First-principles data

Tricarbonyl(trimethylenemethane)ruthenium adsorbed on a full inhibitor layer of ethanethiol (bound by EtSH → C2H5S* + ½ H2; 6.1 per nm²), less one molecule per cell, on bare copper(111) (cell footprint 1.48 nm²) was studied in transition-state theory on optB88-vdW//r2SCAN+rVV10 (remark: not checked against measurements; with estimated vibrations), where its log10 of the molecular desorption rate constant in s⁻¹ at 150 °C equals 10.6, its log10 of the molecular desorption rate constant in s⁻¹ at 250 °C equals 11.9 and its log10 of the molecular desorption rate constant in s⁻¹ at 350 °C equals 12.8.
Tricarbonyl(trimethylenemethane)ruthenium adsorbed on a full inhibitor layer of tris(dimethylamino)(methyl)silane (bound by SiMe(NMe2)3 + H* → SiC5H15N2* + C2H7N; 0.7 per nm²) on amorphous SiO2 with a methylated surface, used as a model of SiOCH, having 2.8 Si-CH3 and 1.4 OH per square nanometer (cell footprint 1.45 nm²) was studied in transition-state theory on r2SCAN+rVV10 (remark: not checked against measurements; one patch of a glass that a learned potential made; the slab may have a lower form; with estimated vibrations), where its log10 of the molecular desorption rate constant in s⁻¹ at 150 °C equals 12.3.
Within transition-state theory on rev-vdW-DF2//r2SCAN+rVV10, tetrakis(dimethylamido)hafnium adsorbed on a full inhibitor layer of hexanethiol (bound by HexSH + OH* → C6H13S* + H2O; 4.2 per nm²), less one molecule per cell, on amorphous HfO2 with 6.7 OH per nm² (1.19 nm² cell) (remark: not checked against measurements; one patch of a glass that a learned potential made; the reference layer relaxed to a lower form; with estimated vibrations) is found to have a log10 of the molecular desorption rate constant in s⁻¹ at 150 °C of 12.2.
Within transition-state theory on rev-vdW-DF2//r2SCAN+rVV10, bis(ethylcyclopentadienyl)ruthenium adsorbed on a full inhibitor layer of pivalic acid (bound by tBuCOOH → C5H9O2* + ½ H2; 3.8 per nm²) on bare ruthenium(0001) (cell footprint 1.57 nm²) (remark: not checked against measurements; with estimated vibrations) is found to have a log10 of the molecular desorption rate constant in s⁻¹ at 150 °C of 12.6.
Within transition-state theory on r2SCAN+rVV10, trichloro(cyclopentadienyl)hafnium adsorbed on a full inhibitor layer of acetic acid (bound by AcOH → C2H3O2* + ½ H2; 7.4 per nm²) on bare W(110) (1.48 nm² cell) (remark: not checked against measurements; with estimated vibrations) is found to have a log10 of the molecular desorption rate constant in s⁻¹ at 150 °C of 12.1.